Computed values

According to r2SCAN + harmonic transition-state theory, a Ge dangling bond (backed by two Si and one Ge) near the interface of SiO2 on relaxed Si0.75Ge0.25(001) (0.9 Å into the Si0.75Ge0.25 from interface 1, total charge 0, reaction: Ge• + HF → Ge-F + H) (remark: one path at one site in one model; the released atom ends up bonded, not free; the products have a lower arrangement; only H's modes are counted; no tunnelling; not checked against measurements) has a deuterium kinetic isotope effect (k<sub>H</sub>/k<sub>D</sub>) for the backward reaction at 125 °C of 2.4 and a deuterium kinetic isotope effect (k<sub>H</sub>/k<sub>D</sub>) for the backward reaction at 400 °C of 1.8.